Calculated properties

r2SCAN gives H at an interstitial site in CaF2 in Fm-3m (net spin 1 μB at charge 0 and 0 μB at charge -1) (remark: one charge is never the lowest (negative U); such energies were too low in their lab check) a vertical photoluminescence energy for electron capture at charge 0 of 1.32 eV, a vertical photoionization energy for electron emission from charge state -1 of 5.43 eV, a classical (Franck-Condon) emission energy for radiative hole capture at charge -1 of 2.61 eV and a vertical photoionization energy for hole emission from charge state 0 of 6.71 eV.
r2SCAN molecular dynamics predicts that the recoil ejection of TiCl from the surface of initially adsorbate-free TiN(100) slab with Cl added at an areal density of 2.8 nm⁻² (kick along the outward normal to the group TiCl as a whole, which has 5 Ti-N bonds to the surface and whose Ti lies 2.31 Å below the highest atom, 0.71 nm² cell at 0 K) (remark: not checked against measurements) has an estimated kinetic energy of outward center-of-mass motion of escaped TiCl for a recoil of 8.573 eV of 0.23 eV, an estimated kinetic energy of outward center-of-mass motion of escaped TiCl for a recoil of 9.045 eV of 0.58 eV and an estimated kinetic energy of outward center-of-mass motion of escaped TiCl for a recoil of 11.63 eV of 3.09 eV.
r2SCAN predicts that a Ga atom (bonded to 4 O at 1.82 to 1.89 Å) (the 2nd highest in coupling of 3 such) in amorphous indium gallium zinc oxide with an atomic ratio of In:Ga:Zn = 1:2:1 (defect-free, quenched sample 6) (remark: such values missed their lab check; a learned potential made the glass) has a nuclear quadrupole coupling constant C_Q of ⁷¹Ga of 13.7 MHz and an EFG asymmetry parameter η of 0.60.
r2SCAN+rVV10 predicts that rearranged bare-surface C54-TiSi2(001) with 5.1 S atoms per nm² adsorbed (1.57 nm² cell) (remark: a rebuilt layer, which a real surface needn't reach) has a number of cleaved back bonds in the supercell of 19.